Computed values

| Formula | Symmetry | Case | Theory | Workfunction [eV] |
|---|---|---|---|---|
| PtPdSi | F-43m | (110) surface, 10.1 Å film | PBEsol | 5.1 |
| (11-20) rhombohedral Ni1 Ru1 surface | #166 | 7.8 Å film | PBEsol | 4.6 |
| Mg1 O1 | - | thin film exposing the (001) face, about 8 Å thick, with Cu for the outermost Mg | PBE+D3 | 5.2 |
| (100) orthorhombic Ge2 Si4 W3 surface | #42 | 6.9 Å film | PBEsol | 4.4 |
| monoclinic Mo1 S6 V1 W1 | #8 | two-dimensional crystal, 2 layers | rev-vdW-DF2 | 6.0 |
| LuN | Fm-3m | (001) surface, 11.7 Å film | PBEsol | 3.2 |
| (100) orthorhombic Ge2 Ni1 Pd1 surface | #31 | 7.0 Å film | LDA | 4.8 |
| (100) monoclinic Ge1 Hf1 Si3 Ti1 surface | #5 | 6.5 Å film | r2SCAN | 4.1 |
| D023 TiAl3 | I4/mmm | (100) surface, 7.8 Å film | PBE | 4.4 |
| HfNbO4 | I41/a | (001) surface, 7.8 Å film | PBE | 3.6 |
| Si2 Sr1 | - | thin film exposing the (11-20) face, about 10 Å thick, with Ba for the outermost Sr | PBE | 3.0 |
| (100) tetragonal Bi1 In1 surface | #129 | 9.9 Å film | PBE | 3.9 |